When Ti2SiPb (P-6m2) (-1.5% biaxial strain in the (0001) plane, other dimensions held) is calculated with r2SCAN+rVV10, the computed energy gap is 0.00 eV.
When Ta$_2$O$_5$ (Cmmm) ((001) plane strained biaxially by -1%) is calculated with HSE06@PBE, the computed energy gap is 3.99 eV. In the lab, unstrained Ta2O5 (phase not stated) shows a band gap of 4.2 eV (300 K).
We ran HSE06@PBE on Pb$_2$HfZrO$_6$ (P4/mmm) (P = 2 GPa) and found that its computed energy gap is 3.51 eV.
We ran rVV10 on CoPbH$_3$ (Cmcm) ((010) plane strained biaxially by +1.2%) and found that its computed energy gap is 0.00 eV.